First-principles data

Rb2Au2I3Cl3 (Fmm2)
functional: DFT (r2SCAN)
theoretical band gap Eg: 0.61 eV

Cr4 N5 Nb1 (Immm, #71), on the lattice of Ti4NbN5
functional: DFT (PBEsol)
theoretical band gap Eg: 0.00 eV

Ga3 Lu1 O6 (R3, #146)
functional: PBE0@PBE
theoretical band gap Eg: 5.11 eV

Hf1 O6 Sr2 Ti1 (Amm2, #38), -2% uniaxial strain along [010]
functional: DFT (PBE)
E(ε) − E(0): 3.902 meV atom⁻¹
uniaxial tensile stress (negative in compression): -4.505 GPa

LiTaO3 (lithium tantalate) (R-3c, #167), -2.25% uniaxial strain along [1-100]
functional: hybrid DFT (HSE06)
theoretical smallest valence-to-conduction band gap at the same k-point: 4.805 eV
experimental value: unstrained LiTaO3 (R3c): smallest direct gap = 4.9 eV (298 K)

ordered AlSe0.5S0.5, atomically thin sheet, -1.5% biaxial strain in its plane
functional: DFT (PBEsol)
average distance from each atom to its closest neighbor: 2.367 angstrom
separation of the outermost nuclei along the surface normal: 4.898 angstrom
minimum first-shell distance around S: 2.323 angstrom
maximum first-shell S–neighbour separation r_max: 2.323 angstrom

HfZr2Ti2N5 (Immm), +0.5% biaxial strain in the (001) plane
functional: PET-OMat-S (machine-learned potential)
volume: 11.2 A^3/atom

SnSi9 (I-4m2), -1% uniaxial strain along [001]
functional: GFN1-xTB (tight binding)
volume: 22.8 A^3/atom

D8m pentatungsten trisilicide, +2% uniaxial strain along [001]
functional: DFT (LDA)
electronic density of states near the Fermi level (within about 0.4 eV): 0.564 states/eV per atom
E(ε) − E(0): 6.034 meV atom⁻¹
uniaxial tensile stress (negative in compression): 6.296 GPa

ZrHfS4 (R-3m)
functional: DFT (r2SCAN)
volume: 19.4 A^3/atom

ordered PtS1.75Te0.25 (R3m, #160)
functional: HSE06@PBE
theoretical smallest valence-to-conduction band gap at the same k-point: 1.507 eV

GeO2 (germania) (I4/m, #87)
functional: PBE+D3
remark: doubtful: it includes the strain energy of another functional's geometry
total energy with respect to the rutile-type structure: 61.10 meV atom⁻¹

CuAu-I Al0.5In0.5As
functional: HSE06@PBE
theoretical smallest valence-to-conduction band gap at the same k-point: 1.396 eV

SrCaSn2O6 (P4/mmm)
functional: DFT (PBE)
volume: 13.7 A^3/atom

Cu3 Pt1 (Imm2, #44)
functional: WC
theoretical band gap Eg: 0.00 eV
experimental value: Cu3 Pt1 (disordered fcc (A1), Fm-3m): band gap = 0 eV (metallic, no gap)

CdNi2S2O10 (Fddd)
functional: PBE+U
volume: 11.3 A^3/atom

Al5 B1 P6 (Cm, #8)
functional: DFT (PBE)
volume: 19.2 A^3/atom

Hf3 S1 Se5 (R3, #146), +1% biaxial strain in the (0001) plane
functional: optB88-vdW
hole conductivity effective mass (directional harmonic mean): 0.606 m₀
E(ε) − E(0): 2.207 meV atom⁻¹
average in-plane stress (tensile positive): 1.378 GPa

alpha-zirconium (P63/mmc, #194)
functional: DFT (r2SCAN)
electronic density of states near the Fermi level (within about 0.2 eV): 0.884 states/eV per atom
average Fermi velocity: 3.715 10⁵ m/s

NaI (sodium iodide) (Fm-3m, #225), -4.5% uniaxial strain along [111], other dimensions held
functional: DFT (PBE)
electron band mass: 0.26 m₀

ordered GaAs0.75P0.25 (Cm, #8), -3% biaxial strain in the (001) plane, other dimensions held
functional: GFN1-xTB (tight binding)
E(ε) − E(0): 19.38 meV atom⁻¹
average in-plane stress (tensile positive): -4.793 GPa

Cs2 Hg1 O2 (I4/mmm, #139), +1% biaxial strain in the (001) plane
functional: DFT (PBEsol)
E(ε) − E(0): 0.597 meV atom⁻¹
average in-plane stress (tensile positive): 0.313 GPa

γ-Na2Ti3Cl8
functional: DFT (PBEsol)
remark: doubtful
electron band mass: 3.62 m₀

Au1 Ga3 (Fm-3m, #225)
functional: DFT (r2SCAN)
electronic density of states near the Fermi level (within about 0.2 eV): 0.329 states/eV per atom
average Fermi velocity: 11.46 10⁵ m/s